First-principles data

PtNi2Cu5 (space group I4/mmm)
functional: EAM (force field)
atomic volume: 11.5 Å³ per atom

Co2PdNi6 (space group C2/m)
functional: SevenNet-l3i5 (machine-learned potential)
atomic volume: 11.4 Å³ per atom

triclinic Cd2HgMgTe4 (space group P1)
functional: PBEsol
atomic volume: 34.1 Å³ per atom

rhombohedral Co2Si3V (space group R3m)
functional: PET-OMat-S (machine-learned potential)
atomic volume: 13.1 Å³ per atom

monoclinic C4Si7Sn (space group Cm)
functional: PET-OMat-S (machine-learned potential)
atomic volume: 13.9 Å³ per atom

Ba6SbAsCl2Br4 (space group I4/mmm)
functional: r²SCAN
atomic volume: 42.0 Å³ per atom

monoclinic Cl6InK4Tl (space group C2/m)
functional: MS0
atomic volume: 32.1 Å³ per atom

rhombohedral As2Au3CsRb2 (space group R-3m)
functional: HSE06
atomic volume: 31.8 Å³ per atom

monoclinic BeMg2SSeTe (space group Cm)
functional: r²SCAN
atomic volume: 24.0 Å³ per atom

orthorhombic Ce3Ge4In2La (space group Amm2)
functional: PBEsol
atomic volume: 23.8 Å³ per atom

Ta6RhPt5 (space group Immm)
functional: r²SCAN
atomic volume: 16.0 Å³ per atom

orthorhombic Pd2Sn (space group Pnma)
functional: PBEsol
atomic volume: 16.4 Å³ per atom

monoclinic Ni6Rh3TaV2 (space group C2/m)
functional: r2SCAN+rVV10
atomic volume: 12.1 Å³ per atom

monoclinic HSSeV (space group Pm)
functional: r2SCAN+D3(BJ)
atomic volume: 14.1 Å³ per atom

BaPdNiZn (space group R3m)
functional: r²SCAN
atomic volume: 22.3 Å³ per atom

orthorhombic Ba3CaTe4 (space group Cmmm)
functional: PBEsol
atomic volume: 39.2 Å³ per atom

monoclinic O4WZn2 (space group C2/c)
functional: r²SCAN
atomic volume: 13.4 Å³ per atom

rhombohedral AsMg2SbSe6 (space group R3)
functional: rev-vdW-DF2
atomic volume: 25.8 Å³ per atom

tetragonal La2N2Pd (space group I4/mmm)
functional: N12
atomic volume: 17.4 Å³ per atom

TaNiSi (space group P-62m)
functional: SevenNet-l3i5 (machine-learned potential)
atomic volume: 13.6 Å³ per atom

CdHgSe2 (space group Cm)
functional: r²SCAN
atomic volume: 29.3 Å³ per atom

WVS4 (space group Pmma)
functional: rev-vdW-DF2
atomic volume: 17.5 Å³ per atom

tetragonal Nb8Pd (space group I4/mmm)
functional: PBEsol
atomic volume: 17.2 Å³ per atom

orthorhombic BaCaP2Sn (space group Cmc21)
functional: MACE-MPA-0 (machine-learned potential)
atomic volume: 28.7 Å³ per atom